Computed values

crystal, system, method, result
aqueous [VO(HPO4)(H2O)4], "distorted octahedral, doublet, ligand bound by 1 phosphoryl O, protonated at phosphoryl O; ligand, in any protonation state: phosphate", ωB97M-V/SMD//B3LYP-D4 with no outer waters, V partial atomic charge (IAO) 1.43 e; total IAO charge on coordinated HPO4 -1.41 e; average IAO charge per water ligand 0.13 e; q_IAO(O_oxo) -0.52 e; maximum hydrogen IAO charge 0.447 e; spin population ρs(V) 1.11
aqueous [VO(C6H6O7)(OH)(H2O)], "distorted octahedral, singlet, ligand bound by 1 alcohol O and 2 carboxyl O, protonated at carboxyl O ×2; ligand, in any protonation state: citrate", ωB97M-V/SMD//B3LYP-D4 with no outer waters, V partial atomic charge (IAO) 1.47 e; IAO charge on the citrate ligand -0.92 e; IAO charge on the hydroxide ligand -0.32 e; total IAO partial charge of the H₂O ligand 0.21 e; q_IAO(O_oxo) -0.44 e; maximum hydrogen IAO charge 0.450 e